First-principles data

When SrNi2(PO4)2 (space group P-1, #2) is calculated with r2SCAN+U shifted to the HSE06 gap, the photon energy at which the direct absorption coefficient reaches 1 μm⁻¹ is 4.98 eV, the theoretical offset of the absorption onset above the band gap is 0.03 eV, the photon energy at which the direct absorption coefficient reaches 10 μm⁻¹ is 5.96 eV, the direct contribution to the absorption coefficient at 589 nm is 0.00 per μm and the ideal solar cell efficiency for a 0.5 μm thick absorber with direct absorption only is 0.0 %.

We ran r2SCAN+U+rVV10 shifted to the HSE06 gap on MgV2Br6 (space group C2/m) and found that its photon energy at which the direct absorption coefficient reaches 1 μm⁻¹ is 4.27 eV, its theoretical offset of the absorption onset above the band gap is 0.16 eV, its photon energy at which the direct absorption coefficient reaches 10 μm⁻¹ is 5.56 eV, its direct contribution to the absorption coefficient at 589 nm is 0.00 per μm and its ideal solar cell efficiency for a 0.5 μm thick absorber with direct absorption only is 0.0 %.

When Pb3O2Br2 (space group Pnma, #62) is calculated with r2SCAN+rVV10 shifted to the HSE06 gap, the photon energy at which the direct absorption coefficient reaches 1 μm⁻¹ is 3.40 eV, the theoretical offset of the absorption onset above the band gap is 0.23 eV, the photon energy at which the direct absorption coefficient reaches 10 μm⁻¹ is 4.10 eV, the direct contribution to the absorption coefficient at 589 nm is 0.00 per μm and the ideal solar cell efficiency for a 0.5 μm thick absorber with direct absorption only is 1.8 %.

When Ga11O15N (space group P1) is calculated with r2SCAN shifted to the HSE06 gap, the photon energy at which the direct absorption coefficient reaches 1 μm⁻¹ is 3.90 eV, the theoretical offset of the absorption onset above the band gap is 0.41 eV, the photon energy at which the direct absorption coefficient reaches 10 μm⁻¹ is 5.38 eV, the direct contribution to the absorption coefficient at 589 nm is 0.00 per μm and the ideal solar cell efficiency for a 0.5 μm thick absorber with direct absorption only is 0.5 %.

We ran r2SCAN shifted to the HSE06 gap on Ca2AgGaF8 (space group Cmmm, #65) and found that its photon energy at which the direct absorption coefficient reaches 1 μm⁻¹ is 6.04 eV, its theoretical offset of the absorption onset above the band gap is 1.56 eV, its photon energy at which the direct absorption coefficient reaches 10 μm⁻¹ is 8.35 eV, its direct contribution to the absorption coefficient at 589 nm is 0.00 per μm and its ideal solar cell efficiency for a 0.5 μm thick absorber with direct absorption only is 0.0 %.

We ran r2SCAN+U shifted to the HSE06 gap on NaLiMn(CO3)(PO4) (space group P21, #4) and found that its photon energy at which the direct absorption coefficient reaches 1 μm⁻¹ is 2.90 eV, its theoretical offset of the absorption onset above the band gap is 0.18 eV, its photon energy at which the direct absorption coefficient reaches 10 μm⁻¹ is 3.31 eV, its direct contribution to the absorption coefficient at 589 nm is 0.00 per μm and its ideal solar cell efficiency for a 0.5 μm thick absorber with direct absorption only is 5.1 %.

We ran r2SCAN+U shifted to the HSE06 gap on SnMoF5 (space group C2/c, #15) and found that its photon energy at which the direct absorption coefficient reaches 1 μm⁻¹ is 4.19 eV, its theoretical offset of the absorption onset above the band gap is 0.34 eV, its photon energy at which the direct absorption coefficient reaches 10 μm⁻¹ is 4.70 eV, its direct contribution to the absorption coefficient at 589 nm is 0.00 per μm and its ideal solar cell efficiency for a 0.5 μm thick absorber with direct absorption only is 0.0 %.

When CH5O3P (space group P21/c, #14) is calculated with r2SCAN+rVV10 shifted to the HSE06 gap, the photon energy at which the direct absorption coefficient reaches 1 μm⁻¹ is 8.47 eV, the theoretical offset of the absorption onset above the band gap is 0.35 eV, the photon energy at which the direct absorption coefficient reaches 10 μm⁻¹ is 9.54 eV, the direct contribution to the absorption coefficient at 589 nm is 0.00 per μm and the ideal solar cell efficiency for a 0.5 μm thick absorber with direct absorption only is 0.0 %.

We ran r2SCAN+rVV10 shifted to the HSE06 gap on K3FeS3 (space group P21/c) and found that its photon energy at which the direct absorption coefficient reaches 1 μm⁻¹ is 2.90 eV, its theoretical offset of the absorption onset above the band gap is 0.01 eV, its photon energy at which the direct absorption coefficient reaches 10 μm⁻¹ is 3.03 eV, its direct contribution to the absorption coefficient at 589 nm is 0.00 per μm and its ideal solar cell efficiency for a 0.5 μm thick absorber with direct absorption only is 5.8 %.

When Na3P3O6N3H3·H2O (space group C2, #5) is calculated with r2SCAN shifted to the HSE06 gap, the photon energy at which the direct absorption coefficient reaches 1 μm⁻¹ is 7.84 eV, the theoretical offset of the absorption onset above the band gap is 1.27 eV, the photon energy at which the direct absorption coefficient reaches 10 μm⁻¹ is 8.50 eV, the direct contribution to the absorption coefficient at 589 nm is 0.00 per μm and the ideal solar cell efficiency for a 0.5 μm thick absorber with direct absorption only is 0.0 %.

When Mg2CoWO6 (space group R3, #146) is calculated with r2SCAN+U shifted to the HSE06 gap, the photon energy at which the direct absorption coefficient reaches 1 μm⁻¹ is 3.69 eV, the theoretical offset of the absorption onset above the band gap is 0.16 eV, the photon energy at which the direct absorption coefficient reaches 10 μm⁻¹ is 3.96 eV, the direct contribution to the absorption coefficient at 589 nm is 0.00 per μm and the ideal solar cell efficiency for a 0.5 μm thick absorber with direct absorption only is 0.7 %.

We ran r2SCAN+U shifted to the HSE06 gap on NaGaUCl6 (space group P-31c) and found that its photon energy at which the direct absorption coefficient reaches 1 μm⁻¹ is 3.04 eV, its theoretical offset of the absorption onset above the band gap is 0.11 eV, its photon energy at which the direct absorption coefficient reaches 10 μm⁻¹ is 3.84 eV, its direct contribution to the absorption coefficient at 589 nm is 0.00 per μm and its ideal solar cell efficiency for a 0.5 μm thick absorber with direct absorption only is 2.5 %.

We ran r2SCAN+U+rVV10 shifted to the HSE06 gap on InCrBr6 (space group C2) and found that its photon energy at which the direct absorption coefficient reaches 1 μm⁻¹ is 3.31 eV, its theoretical offset of the absorption onset above the band gap is 0.12 eV, its photon energy at which the direct absorption coefficient reaches 10 μm⁻¹ is 3.41 eV, its direct contribution to the absorption coefficient at 589 nm is 0.00 per μm and its ideal solar cell efficiency for a 0.5 μm thick absorber with direct absorption only is 2.2 %.

We ran r2SCAN+rVV10 shifted to the HSE06 gap on C4H5LiO2 (space group C2/c, #15) and found that its photon energy at which the direct absorption coefficient reaches 1 μm⁻¹ is 5.19 eV, its theoretical offset of the absorption onset above the band gap is 0.17 eV, its photon energy at which the direct absorption coefficient reaches 10 μm⁻¹ is 5.23 eV, its direct contribution to the absorption coefficient at 589 nm is 0.00 per μm and its ideal solar cell efficiency for a 0.5 μm thick absorber with direct absorption only is 0.0 %.

We ran r2SCAN+U shifted to the HSE06 gap on NaFeGe2O6 (space group C2/c) and found that its photon energy at which the direct absorption coefficient reaches 1 μm⁻¹ is 4.21 eV, its theoretical offset of the absorption onset above the band gap is 0.03 eV, its photon energy at which the direct absorption coefficient reaches 10 μm⁻¹ is 4.64 eV, its direct contribution to the absorption coefficient at 589 nm is 0.00 per μm and its ideal solar cell efficiency for a 0.5 μm thick absorber with direct absorption only is 0.0 %.

When mangangordonite (MnAl2(PO4)2(OH)2·8H2O) is calculated with r2SCAN+U shifted to the HSE06 gap, the photon energy at which the direct absorption coefficient reaches 1 μm⁻¹ is 7.57 eV, the theoretical offset of the absorption onset above the band gap is 2.24 eV, the photon energy at which the direct absorption coefficient reaches 10 μm⁻¹ is 8.35 eV, the direct contribution to the absorption coefficient at 589 nm is 0.00 per μm and the ideal solar cell efficiency for a 0.5 μm thick absorber with direct absorption only is 0.0 %.

When KNaGa2Br8 (space group R-3, #148) is calculated with r2SCAN+rVV10 shifted to the HSE06 gap, the photon energy at which the direct absorption coefficient reaches 1 μm⁻¹ is 4.78 eV, the theoretical offset of the absorption onset above the band gap is 0.02 eV, the photon energy at which the direct absorption coefficient reaches 10 μm⁻¹ is 5.25 eV, the direct contribution to the absorption coefficient at 589 nm is 0.00 per μm and the ideal solar cell efficiency for a 0.5 μm thick absorber with direct absorption only is 0.0 %.

When Na3Tm2BiTe6 (space group C2/m, #12) is calculated with r2SCAN+rVV10 shifted to the HSE06 gap (remark: 4f levels left out), the photon energy at which the direct absorption coefficient reaches 1 μm⁻¹ is 2.81 eV, the theoretical offset of the absorption onset above the band gap is 0.21 eV, the photon energy at which the direct absorption coefficient reaches 10 μm⁻¹ is 2.93 eV, the direct contribution to the absorption coefficient at 589 nm is 0.00 per μm and the ideal solar cell efficiency for a 0.5 μm thick absorber with direct absorption only is 6.4 %.

We ran r2SCAN+rVV10 shifted to the HSE06 gap on Na2SnGeBr6 (space group R3, #146) and found that its photon energy at which the direct absorption coefficient reaches 1 μm⁻¹ is 3.19 eV, its theoretical offset of the absorption onset above the band gap is 0.04 eV, its photon energy at which the direct absorption coefficient reaches 10 μm⁻¹ is 3.61 eV, its direct contribution to the absorption coefficient at 589 nm is 0.00 per μm and its ideal solar cell efficiency for a 0.5 μm thick absorber with direct absorption only is 2.8 %.

We ran r2SCAN shifted to the HSE06 gap on Sc3Am(BO3)4 (space group C2) and found that its photon energy at which the direct absorption coefficient reaches 1 μm⁻¹ is 3.60 eV, its theoretical offset of the absorption onset above the band gap is 0.04 eV, its photon energy at which the direct absorption coefficient reaches 10 μm⁻¹ is 7.67 eV, its direct contribution to the absorption coefficient at 589 nm is 0.00 per μm and its ideal solar cell efficiency for a 0.5 μm thick absorber with direct absorption only is 0.5 %.

We ran r2SCAN shifted to the HSE06 gap on KVTeO5 (space group P21/c, #14) and found that its photon energy at which the direct absorption coefficient reaches 1 μm⁻¹ is 4.54 eV, its theoretical offset of the absorption onset above the band gap is 0.00 eV, its photon energy at which the direct absorption coefficient reaches 10 μm⁻¹ is 4.64 eV, its direct contribution to the absorption coefficient at 589 nm is 0.00 per μm and its ideal solar cell efficiency for a 0.5 μm thick absorber with direct absorption only is 0.0 %.

We ran r2SCAN+rVV10 shifted to the HSE06 gap on C4H8N2OS (space group P21/c, #14) and found that its photon energy at which the direct absorption coefficient reaches 1 μm⁻¹ is 4.33 eV, its theoretical offset of the absorption onset above the band gap is 0.24 eV, its photon energy at which the direct absorption coefficient reaches 10 μm⁻¹ is 4.54 eV, its direct contribution to the absorption coefficient at 589 nm is 0.00 per μm and its ideal solar cell efficiency for a 0.5 μm thick absorber with direct absorption only is 0.0 %.

When Sr10Mg5W2Mo3O30 (space group C2/m) is calculated with r2SCAN shifted to the HSE06 gap, the photon energy at which the direct absorption coefficient reaches 1 μm⁻¹ is 3.87 eV, the theoretical offset of the absorption onset above the band gap is 0.30 eV, the photon energy at which the direct absorption coefficient reaches 10 μm⁻¹ is 4.26 eV, the direct contribution to the absorption coefficient at 589 nm is 0.00 per μm and the ideal solar cell efficiency for a 0.5 μm thick absorber with direct absorption only is 0.2 %.

When ZnVSiO5 (space group P-1) is calculated with r2SCAN+U shifted to the HSE06 gap, the photon energy at which the direct absorption coefficient reaches 1 μm⁻¹ is 2.92 eV, the theoretical offset of the absorption onset above the band gap is 0.13 eV, the photon energy at which the direct absorption coefficient reaches 10 μm⁻¹ is 3.18 eV, the direct contribution to the absorption coefficient at 589 nm is 0.00 per μm and the ideal solar cell efficiency for a 0.5 μm thick absorber with direct absorption only is 5.1 %.